4H-Ag (P63/mmc), +2.4% uniaxial strain along [11-20]; r²SCAN; near-Fermi-level density of states (DOS, window half-width ≈ 0.2 eV): 0.266 states/eV per atom; ⟨v_F⟩: 14.13 10⁵ m/s; ΔE vs. the undeformed cell: 2.880 meV atom⁻¹; uniaxial tensile stress (negative in compression): 1.945 GPa
CoPtAl5 (Cm); HISS+SOC; near-Fermi-level density of states (DOS, window half-width ≈ 0.2 eV): 0.236 states/eV per atom
ScZrSi2P2 (P4mm); optB86b-vdW; near-Fermi-level density of states (DOS, window half-width ≈ 0.2 eV): 0.488 states/eV per atom
Ti4MoWC4 (Pm), -1.5% biaxial strain in the (001) plane; r²SCAN; near-Fermi-level density of states (DOS, window half-width ≈ 0.2 eV): 0.240 states/eV per atom; ΔE vs. the undeformed cell: 8.401 meV atom⁻¹; average in-plane stress (tensile positive): -8.075 GPa
Cd2Pb2P3Sb (C2); GGA-PBEsol; near-Fermi-level density of states (DOS, window half-width ≈ 0.2 eV): 0.052 states/eV per atom
hcp Cd (P63/mmc); r²SCAN (remark: doubtful: the k-mesh, or the interpolation on it, may be too coarse); near-Fermi-level density of states (DOS, window half-width ≈ 0.2 eV): 0.204 states/eV per atom; ⟨v_F⟩: 15.02 10⁵ m/s
PtPdSn (C2/m); r²SCAN; near-Fermi-level density of states (DOS, window half-width ≈ 0.2 eV): 0.437 states/eV per atom
nickel monoaluminide (NiAl) (Pmmn); HSE12s; near-Fermi-level density of states (DOS, window half-width ≈ 0.2 eV): 0.351 states/eV per atom; ⟨v_F⟩: 7.244 10⁵ m/s
AlPt2Si2 (C2/m); GGA-PBEsol; near-Fermi-level density of states (DOS, window half-width ≈ 0.2 eV): 0.255 states/eV per atom; Hill-averaged shear modulus G_H: 53.00 GPa; isotropic Young's modulus in the Voigt–Reuss–Hill (VRH) scheme: 143.5 GPa; orientationally averaged unscreened plasma frequency: 4.896 eV; directionally averaged resistivity–mean free path product: 16.47 10⁻¹⁶ Ω m²; Poisson's ratio ν_H in the Hill approximation: 0.353
In2NiCu (P4/mmm); GGA-PBEsol; near-Fermi-level density of states (DOS, window half-width ≈ 0.2 eV): 0.267 states/eV per atom; ⟨v_F⟩: 9.563 10⁵ m/s; orientationally averaged unscreened plasma frequency: 6.728 eV; bare in-plane plasma frequency ω_p,ab: 6.835 eV; c-axis unscreened plasma energy: 6.509 eV; directionally averaged resistivity–mean free path product: 11.11 10⁻¹⁶ Ω m²
Ca2IrCuN2 (Pmmm); GGA-PBEsol; near-Fermi-level density of states (DOS, window half-width ≈ 0.2 eV): 0.339 states/eV per atom; Hill-averaged shear modulus G_H: 57.06 GPa; isotropic Young's modulus in the Voigt–Reuss–Hill (VRH) scheme: 147.1 GPa; orientationally averaged unscreened plasma frequency: 4.236 eV; directionally averaged resistivity–mean free path product: 20.02 10⁻¹⁶ Ω m²; Poisson's ratio ν_H in the Hill approximation: 0.289
PbRuF6 (R-3); GGA-PBEsol; near-Fermi-level density of states (DOS, window half-width ≈ 0.2 eV): 0.881 states/eV per atom; near-E_F spin polarization: -100 %; maximum local spin moment: 1.253 Bohr magnetons
Ti3Mg5 (Pmmm), on the lattice of Ti3In5; LDA+SOC; near-Fermi-level density of states (DOS, window half-width ≈ 0.2 eV): 1.176 states/eV per atom; maximum local spin moment: 0.064 Bohr magnetons; max. abs. orbital moment on a single atom: 0.001 Bohr magnetons
Hf4Fe (I4/m), under an applied pressure of 6 GPa; r²SCAN; near-Fermi-level density of states (DOS, window half-width ≈ 0.2 eV): 0.919 states/eV per atom; near-E_F spin polarization: 1.48 %; maximum local spin moment: 1.118 Bohr magnetons
Mo2Si3C5 (R3m); vdW-DF3-opt1; near-Fermi-level density of states (DOS, window half-width ≈ 0.2 eV): 0.346 states/eV per atom
HfPd6Zn (P4/mmm), (001)-plane biaxial strain: -0.75%; GGA-PBEsol; near-Fermi-level density of states (DOS, window half-width ≈ 0.2 eV): 0.783 states/eV per atom; ΔE vs. the undeformed cell: 0.971 meV atom⁻¹; average in-plane stress (tensile positive): -1.398 GPa
B2 TiCo (Pm-3m), [001]–[110] shear strain: +6.75%; GGA-PBEsol; near-Fermi-level density of states (DOS, window half-width ≈ 0.2 eV): 1.095 states/eV per atom; ⟨v_F⟩: 3.135 10⁵ m/s; near-E_F spin polarization: 15.75 %; maximum local spin moment: 0.784 Bohr magnetons; ΔE vs. the undeformed cell: 12.83 meV atom⁻¹; shear component of the stress tensor: 4.585 GPa
RuGe2Al6 (P-62m); r2SCAN+SOC; near-Fermi-level density of states (DOS, window half-width ≈ 0.2 eV): 0.270 states/eV per atom
chi-WCo3, (10-10)-plane biaxial strain: -1.5%; BEEF-vdW; near-Fermi-level density of states (DOS, window half-width ≈ 0.2 eV): 0.607 states/eV per atom; near-E_F spin polarization: -29.06 %; maximum local spin moment: 0.400 Bohr magnetons
NbMo (Fd-3m); HSE03; near-Fermi-level density of states (DOS, window half-width ≈ 0.2 eV): 0.607 states/eV per atom; ⟨v_F⟩: 8.177 10⁵ m/s; Hill-averaged shear modulus G_H: 63.45 GPa; isotropic Young's modulus in the Voigt–Reuss–Hill (VRH) scheme: 174.6 GPa; C11: 395.6 GPa; C12: 155.0 GPa
Sc3Co (P63/mmc); PBEsol+SOC; near-Fermi-level density of states (DOS, window half-width ≈ 0.2 eV): 1.474 states/eV per atom
ordered Ta1.5Nb0.5Mo (P4/mmm); HSE; near-Fermi-level density of states (DOS, window half-width ≈ 0.2 eV): 0.798 states/eV per atom
ScPd5P (P4/mmm); r2SCAN+D3(BJ); near-Fermi-level density of states (DOS, window half-width ≈ 0.2 eV): 0.242 states/eV per atom
LaPdAs2 (R-3m); LDA; near-Fermi-level density of states (DOS, window half-width ≈ 0.2 eV): 0.635 states/eV per atom; ⟨v_F⟩: 3.470 10⁵ m/s